Simulation summary

| Formula | Space group | Theory | ΔH_mix relative to HgZn₄Se₄Te (R3m) and HgZn₄S₄Te (R3m) [meV per atom] |
|---|---|---|---|
| monoclinic HgZn₄Se₃STe | Pm | GGA-PBEsol | 5.877 |